intermetallic SrCaPb in Pnma, #62, +3.6% shear strain between [010] and [001] by DFT-r2SCAN → hole mass (harmonic mean over directions) 0.264 m_e, energy relative to the unstrained cell 3.480 meV/atom, shear stress 0.865 GPa
calcium lead sulfide (CaPb2S3) in I4/mmm, #139 by HSEsol → mean electron mass 0.23 m_e
hafnium zirconium tin arsenide (HfZrSn2As2) in Ima2, #46 by DFT-r2SCAN → volume 21.6 Å³/atom
distrontium silicate (Sr2SiO4) in I4/mmm, #139 by DFT-PBEsol → elastic constant C13 88.71 GPa, elastic constant C33 253.7 GPa, elastic constant C44 74.48 GPa, Poisson's ratio (Hill average) 0.248, longitudinal speed of sound in a polycrystal 6.896 km/s, transverse speed of sound in a polycrystal 3.992 km/s
Mg2ZrCu in P4/mmm by DFT-r2SCAN → density of states within about 0.2 eV of the Fermi level 0.709 states/eV per atom, mean Fermi velocity 5.011 10⁵ m/s, energy relative to the I4/mmm structure 95.26 meV/atom
ScAu2AsSe4 in I-4, #82 by DFT-PBEsol → energy of formation -0.31 eV/atom
W2NbS3Te3 in Cm, #8 by rVV10 → density of states within about 0.2 eV of the Fermi level 0.425 states/eV per atom
barium calcium titanium oxide (Ba3CaTi4O10) in I4/mmm, #139 by MACE-MPA-0 (machine-learned potential) (remark: without LO-TO splitting) → top optical phonon 574 cm-1